We ran r2SCAN meta-GGA on a Zn atom (bonded to 4 O; 2.67 Å from the defect) at an O vacancy holding one H (charge +1; as H on metal; the missing O was bonded to 2 Ga and 1 Zn; nearest metals Ga at 1.8 Å, Ga at 2.0 Å, Zn at 2.7 Å, Zn at 2.9 Å and Zn at 3.2 Å) in non-crystalline InGaZnO₄ formed by cooling at 3 kelvin per picosecond (remark: not checked against measurements; a learned potential made the glass; without the cell's charged background, about 0.2 eV higher per unit of positive charge; with the core hole its sign may differ) and found that its Zn 1s XPS binding energy shift (initial-state approximation) referenced to the mean of all Zn sites in the defect-free film is -0.12 eV and its initial-state Zn 1s core-level shift (CLS) from the same atom's binding energy in the pristine structure is 0.26 eV.